Within r²SCAN+rVV10 on rescaled PBEsol geometries, the open step along [11-2] on the Ti-terminated (111) surface of TiN [Fm-3m, #225] ((243) vicinal, unreconstructed one-layer step, 8.9 Å wide terraces, next-to-lowest PBEsol energy edge termination at midpoint chemical potentials, least-coordinated Ti having 2 neighbours, no excess of either element) (remark: this method missed its lab check; run without spin, though a magnetic state lies lower; the unreconstructed terrace may be unstable against steps) is found to have an E_step per period along the step of 696 meV and a step energy per unit length of 134.1 meV/Å.